Simulation summary

According to r²SCAN+U shifted to the HSE06 gap, monoclinic SrMnF5 (space group C2/c) has a static refractive index n(0) of 1.51, an optical permittivity ε_opt of 2.27, a refractive index at a wavelength of 589 nm of 1.52, an optical birefringence (λ → ∞) of 0.060, a birefringence at 589 nm of 0.064 and a V-number of 58. At the r²SCAN shifted to the HSE06 gap level, orthorhombic LiHfSbS4 (space group Imma) shows a static refractive index n(0) of 2.93, an optical permittivity ε_opt of 8.60, a refractive index at a wavelength of 589 nm of 3.80, an optical birefringence (λ → ∞) of 0.122, a birefringence at 589 nm of 0.392 and a threshold energy for direct absorption of 1 per micrometer of 2.07 eV. At the r²SCAN shifted to the HSE06 gap level, monoclinic Ba4La2RuSbO12 (space group C2/m) shows a static refractive index n(0) of 2.07, an optical permittivity ε_opt of 4.29, a refractive index at a wavelength of 589 nm of 2.14, an optical birefringence (λ → ∞) of 0.018, a birefringence at 589 nm of 0.035 and a V-number of 18. According to r²SCAN+rVV10 shifted to the HSE06 gap, triclinic C6H8O6U (space group P-1) has a static refractive index n(0) of 1.68, an optical permittivity ε_opt of 2.81, a refractive index at a wavelength of 589 nm of 1.70, an optical birefringence (λ → ∞) of 0.092, a birefringence at 589 nm of 0.099 and a V-number of 41. According to r²SCAN+rVV10 shifted to the HSE06 gap, tetragonal Rb3TlI4 (space group I4/mmm) has a static refractive index n(0) of 1.86, an optical permittivity ε_opt of 3.46, a refractive index at a wavelength of 589 nm of 1.93, an optical birefringence (λ → ∞) of 0.011, a birefringence at 589 nm of 0.022 and a V-number of 16. At the r²SCAN+rVV10 shifted to the HSE06 gap level, RbBiMgTe3 (space group P21/m) shows a static refractive index n(0) of 2.88, an optical permittivity ε_opt of 8.31, a refractive index at a wavelength of 589 nm of 3.61, an optical birefringence (λ → ∞) of 0.353, a birefringence at 589 nm of 0.986 and a threshold energy for direct absorption of 1 per micrometer of 2.21 eV. According to r²SCAN+U shifted to the HSE06 gap, LiAc2FeO6 (space group Fm-3m) has a static refractive index n(0) of 2.41, an optical permittivity ε_opt of 5.80, a refractive index at a wavelength of 589 nm of 2.59, a V-number of 8.0, a threshold energy for direct absorption of 1 per micrometer of 2.96 eV and a computed optical absorption onset relative to E_g of 0.39 eV. At the r²SCAN+rVV10 shifted to the HSE06 gap level, triclinic C9H13N5O6 (space group P-1) shows a static refractive index n(0) of 1.84, an optical permittivity ε_opt of 3.39, a refractive index at a wavelength of 589 nm of 1.95, an optical birefringence (λ → ∞) of 0.578, a birefringence at 589 nm of 0.748 and a V-number of 8.1. At the r²SCAN shifted to the HSE06 gap level, trigonal GaSnAsO6 (space group P-31c) shows a static refractive index n(0) of 1.96, an optical permittivity ε_opt of 3.86, a refractive index at a wavelength of 589 nm of 2.00, an optical birefringence (λ → ∞) of 0.036, a birefringence at 589 nm of 0.030 and a V-number of 31. At the r²SCAN+rVV10 shifted to the HSE06 gap level, tetragonal Cs2PaOCl5 (space group I4mm) shows a static refractive index n(0) of 1.70, an optical permittivity ε_opt of 2.89, a refractive index at a wavelength of 589 nm of 1.72, an optical birefringence (λ → ∞) of 0.013, a birefringence at 589 nm of 0.011 and a V-number of 43. At the r²SCAN shifted to the HSE06 gap level, LiCN (space group Pnma) shows a static refractive index n(0) of 1.45, an optical permittivity ε_opt of 2.10, a refractive index at a wavelength of 589 nm of 1.46, an optical birefringence (λ → ∞) of 0.113, a birefringence at 589 nm of 0.119 and a V-number of 50. At the r²SCAN+rVV10 shifted to the HSE06 gap level, orthorhombic Rb2Hg3Se4 (space group Ibam) shows a static refractive index n(0) of 2.44, an optical permittivity ε_opt of 5.97, a refractive index at a wavelength of 589 nm of 2.69, an optical birefringence (λ → ∞) of 0.196, a birefringence at 589 nm of 0.233 and a threshold energy for direct absorption of 1 per micrometer of 2.37 eV. According to r²SCAN shifted to the HSE06 gap, Cs2ScF5 (space group P4/mmm) has a static refractive index n(0) of 1.45, an optical permittivity ε_opt of 2.11, a refractive index at a wavelength of 589 nm of 1.46, an optical birefringence (λ → ∞) of 0.014, a birefringence at 589 nm of 0.015 and a V-number of 78. At the r²SCAN+rVV10 shifted to the HSE06 gap level, C11H10Cu2I2N2S (space group P-1) shows a static refractive index n(0) of 1.98, an optical permittivity ε_opt of 3.91, a refractive index at a wavelength of 589 nm of 2.08, an optical birefringence (λ → ∞) of 0.307, a birefringence at 589 nm of 0.407 and a V-number of 9.7. According to r²SCAN+rVV10 shifted to the HSE06 gap, rhombohedral AlTe (space group R3m) has a static refractive index n(0) of 2.75, an optical permittivity ε_opt of 7.56, a refractive index at a wavelength of 589 nm of 3.05, an optical birefringence (λ → ∞) of 0.170, a birefringence at 589 nm of 0.186 and a threshold energy for direct absorption of 1 per micrometer of 2.77 eV. At the r²SCAN+rVV10 shifted to the HSE06 gap level, La2PdS3 (space group C2/c) shows a static refractive index n(0) of 2.74, an optical permittivity ε_opt of 7.52, a refractive index at a wavelength of 589 nm of 3.12, an optical birefringence (λ → ∞) of 0.118, a birefringence at 589 nm of 0.342 and a threshold energy for direct absorption of 1 per micrometer of 1.80 eV.